Ca2MnO4 (I4/mmm): theory against experiment

Density
- calculated, r2SCAN+U+rVV10: 4.14 g/cm³
- calculated, r2SCAN+U: 4.11 g/cm³
- calculated, DFT-r2SCAN: 4.12 g/cm³
- lab: 4.067 g/cm³ (K2NiF4 type, powder, 298 K, from measured lattice constants, X-ray density)